{"compound": "PbSe", "system": "isolated sheet, -1% biaxial strain in its plane", "method": "GGA-PBEsol", "ionization energy [eV]": 4.3}
{"compound": "rock-salt MnTe", "space_group": "Fm-3m", "method": "HSE", "remark": "not the ground state", "magnetization M [μB/atom]": 2.5}
{"compound": "monoclinic ordered Hf0.25Zr0.75O2", "space_group": "C2/m", "method": "PET-OMAD-S (machine-learned potential)", "atomic volume [Å3/atom]": 11}
{"compound": "rock-salt ZrN", "system": "-1% uniaxial strain along [110]", "method": "PW91", "calculated E_gap [eV]": 0.0, "experimental value": "unstrained ZrN (NaCl type, Fm-3m): band gap 0 eV (a metal, no gap)"}